Computed values

Calculations on a neutral silicon antisite on the nickel site (next to 3 Ge and 3 Ni) in Ni<sub>4</sub>Sr<sub>2</sub>GeSi [P-3m1, no. 164] (supercell size: 32 atoms, reference: pure elements) with GGA-PBEsol yield an E<sub>form</sub> of 0.00 eV.

With TM, we obtain for a neutral La vacancy in La2AuZnSi2 [P-6m2] (24-atom cell, from the pure elements) (remark: doubtful: it includes the strain energy of another functional's geometry) an E<sub>form</sub> of 4.44 eV.

With PET-OMat-S (machine-learned potential), we obtain for a neutral missing lead atom (site 2 of 5) in Sn<sub>3</sub>Pb<sub>5</sub>SeTe<sub>7</sub> [Cm, no. 8] (supercell size: 48 atoms, reference: pure elements) an E<sub>form</sub> of 0.83 eV.

Calculations on a neutral C-on-S antisite in Y4CNS2 [P-3m1] (32-atom cell, from the pure elements) with PET-OMAD-S (machine-learned potential) yield an E<sub>form</sub> of 5.19 eV.

Calculations on a neutral aluminum antisite on the titanium site in intermetallic TiW<sub>2</sub>Al<sub>5</sub> [P4/mmm, no. 123] (supercell size: 32 atoms, reference: pure elements) with r2SCAN+SOC yield an E<sub>form</sub> of 0.30 eV.

With MACE-MPA-0 (machine-learned potential), we obtain for a neutral missing iridium atom (site 2 of 2) in Y<sub>2</sub>Ir<sub>4</sub>RhB<sub>4</sub> (yttrium iridium rhodium boride) [Fmmm, no. 69] (supercell size: 33 atoms, reference: pure elements) an E<sub>form</sub> of 2.91 eV.

Calculations on a neutral Ti-on-Ir antisite in TiIrSi [P31m] (27-atom cell, from the pure elements) with r2SCAN+SOC (remark: doubtful: it includes the strain energy of another functional's geometry) yield an E<sub>form</sub> of 1.11 eV.

Calculations on a neutral sulfur antisite on the tellurium site in Zn<sub>5</sub>MgS<sub>5</sub>Te [P3m1, no. 156] (supercell size: 48 atoms, reference: pure elements) with AM05 (remark: doubtful: it includes the strain energy of another functional's geometry) yield an E<sub>form</sub> of -1.00 eV.

With r2SCAN+D3(BJ)-ATM, we obtain for a neutral indium antisite on the tin site in In<sub>2</sub>SnGeP<sub>4</sub> [Fmm2, no. 42] (supercell size: 32 atoms, reference: pure elements) an E<sub>form</sub> of -0.43 eV.

Calculations on a neutral gallium antisite on the arsenic site (next to 1 Al and 3 Ga) in Al<sub>4</sub>Ga<sub>2</sub>As<sub>3</sub>Sb<sub>3</sub> [P3m1, no. 156] (supercell size: 48 atoms, reference: pure elements) with DFT-LDA (remark: doubtful: it includes the strain energy of another functional's geometry) yield an E<sub>form</sub> of 2.02 eV.

Calculations on a neutral nickel antisite on the iodine site in Ni<sub>2</sub>LiIO<sub>6</sub> [R3, no. 146] (supercell size: 40 atoms, reference: pure elements) with SCAN+rVV10 (remark: doubtful: it includes the strain energy of another functional's geometry) yield an E<sub>form</sub> of 0.78 eV.

With OFR2, we obtain for a neutral Ga vacancy (site 2 of 4) in Ga4N3P [R3m] (32-atom cell, from the pure elements) (remark: doubtful: it includes the strain energy of another functional's geometry) an E<sub>form</sub> of 4.68 eV.

Calculations on a neutral missing zinc atom in intermetallic Hf<sub>2</sub>CuZn<sub>6</sub> [P-3m1, no. 164] (supercell size: 27 atoms, reference: pure elements) with r2SCAN+SOC (remark: doubtful: it includes the strain energy of another functional's geometry) yield an E<sub>form</sub> of 1.05 eV.

With HSE, we obtain for a neutral missing tin atom (site 4 of 7) in SnGe (tin germanide) [R3m, no. 160] (42-atom cell, Sn-rich growth conditions) (remark: doubtful: it includes the strain energy of another functional's geometry) an E<sub>form</sub> of 1.48 eV.

Calculations on a neutral magnesium antisite on the arsenic site in Mg<sub>4</sub>Rh<sub>7</sub>As<sub>6</sub> (magnesium rhodium arsenide) [Im-3m, no. 229] (supercell size: 34 atoms, reference: pure elements) with GGA-PBEsol yield an E<sub>form</sub> of 0.69 eV.

With optB88-vdW, we obtain for a neutral palladium antisite on the indium site in intermetallic RhPd<sub>2</sub>In<sub>4</sub> [I4/mmm, no. 139] (supercell size: 28 atoms, reference: pure elements) (remark: doubtful: it includes the strain energy of another functional's geometry) an E<sub>form</sub> of -0.46 eV.